MgIn₃Te₄ (I-42m) was studied in r2SCAN+rVV10, where its cell volume per atom equals 29.7 A^3/atom.
Within DFT-r2SCAN, lead metaborate (R3c) is found to have a cell volume per atom of 12.7 A^3/atom.
Within DFT-r2SCAN, Mg₃Pd₂₀Si₆ (F-43m) is found to have an incompressibility of 144 GPa.
Within DFT-r2SCAN, a (100)-oriented cubic perovskite SrNbO₃ surface is found to have a vacuum work function of 2.50 eV.
Within DFT-HSE06, Ho₁₅Ga₂₉Sb (Cm) is found to have a ρ of 8.21 g/cc and a decomposition energy ΔE_d (compound minus competing phases) of 22 meV/atom.
Within r2SCAN+rVV10, cubic perovskite BaGeO3 (Pm-3m) is found to have a magnetic moment per atom of 0.00 μ_B/atom.
Co₃Ir (P-1) was studied in DFT-r2SCAN, where its computed bandgap energy equals 0.00 eV.
Within RPBE, a (131)-oriented Hf₅NbC₆ surface (C2/m) (slab: large) is found to have an E_ads of OH (RPBE) of -0.20 eV.
BeB₂O₄ (Pc) was studied in DFT-HSE06, where its computed bandgap energy equals 9.91 eV.
Within DFT-r2SCAN, Th2Zn17-type Y₂Fe₁₇ is found to have a magnetic moment per atom of 2.26 μ_B/atom. Measurements on it find a saturation moment per atom of 1.79 μB (Th2Zn17 type).
MgAu₂HfO₄ (P2/m) was studied in DFT-r2SCAN, where its ΔE_f equals -2.13 eV atom⁻¹.
Within the study of a defect (r2SCAN, against HSE06's band edges, with one trapped carrier's self-interaction removed), an aluminum atom occupying a silicon lattice site in silicon diselenide (Pna2₁) is found to have an E_form (mid-gap Fermi level, growth conditions favoring the defect) of -0.13 eV.
YInHfS₄ (Cmcm) was studied in DFT-r2SCAN, where its computed minimum vertical gap between the valence and conduction bands equals 1.05 eV.
Within r2SCAN+rVV10, harmonic, YCd₂AsSe₂ (P-3m1) is found to have a frequency of the lowest-lying optic mode at the Brillouin-zone centre (r²SCAN, imaginary taken as negative) of 15 cm-1, a highest q = 0 phonon frequency from the analytic part of the r2SCAN dynamical matrix of 221 cm-1, an ω_min at cell-doubling q-points (r2SCAN, negative if imaginary) of 12 cm-1, a frequency of the leading phonon instability in r²SCAN (negative, 0 if no mode is unstable) of 0 cm-1, a maximum phonon wavenumber at the r2SCAN level of 247 cm-1 and an average phonon frequency (r2SCAN) of 121 cm-1.
Zr₈Si₈Sb₃AsTe₄ (Cmm2) was studied in DFT-r2SCAN, where its ρ equals 6.45 g/cc, its decomposition energy ΔE_d (compound minus competing phases) equals 47 meV/atom, its atomisation energy per atom equals 5.03 eV atom⁻¹ and its DOS at the Fermi level equals 0.28 per eV per atom.
The (111) surface of Y2Ni7Pt48Zn7 (Fm-3m) was studied in DFT-r2SCAN (remark: on the YPt12Zn3 side of (111), O next to Y, H to Pt and Y), where its energy barrier for H₂O dissociation from the molecularly adsorbed state (r²SCAN) equals 0.49 eV and its r2SCAN transition-state energy for H₂O dissociation equals -0.57 eV.
Mg₃Zr₄N₇ (C2/m) was studied in DFT-r2SCAN, where its magnetic moment per atom equals 0.00 μ_B/atom.
Li₂CaO₂ (P-3m1) was studied in DFT-HSE06, where its computed bandgap energy equals 6.38 eV.
Within DFT-r2SCAN, Lu₁₂V₈C₁₉ (R-3m) is found to have a magnetic moment per atom of 0.00 μ_B/atom.
TaNbN₃ (Pmmn) was studied in DFT-r2SCAN, where its ΔE_f equals -1.18 eV atom⁻¹.
Within DFT-r2SCAN, NaNi₂Ge₂ (I4/mmm) is found to have a cell volume per atom of 15.8 A^3/atom.
A selenium atom occupying an arsenic lattice site in arsenic trioxide (P2₁) was studied in the study of a defect in HSE06 (with r2SCAN+rVV10's lattice and size correction), where its defect acceptor ionization energy E_A − E_V calculated with HSE06 equals 2.19 eV, its HSE06 energy separation between the deepest defect level and the nearest band edge equals 2.15 eV and its E_C − E_D of the dopant (HSE06) equals 2.15 eV.
Within DFT-r2SCAN, the (11-20) surface of Ru3Al (P63/mmc) is found to have a vacuum work function of 4.38 eV.
Helium at an interstitial site in Ni₂IrGa₃ (Cmmm) was studied in DFT-r2SCAN, where its M_tot(host cell + one He atom) − M_tot(host cell) equals 0.00 Bohr magnetons.